Computed values

Calculations on Al_Ga near the pseudomorphic Al₀.₂₅Ga₀.₇₅N/GaN(0001) heterointerface (3.6 Å into the GaN from interface 1, the Ga face, (0001), of GaN against Al0.25Ga0.75N, at a site bonded to 4 N, Fermi level at the VBM of GaN, against fcc Al and α-Ga) with HISS (remark: one site in one model; a hybrid's energy for a metal is a doubtful reference; not checked against measurements) yield a ΔH_f (q = 0) of -1.94 eV.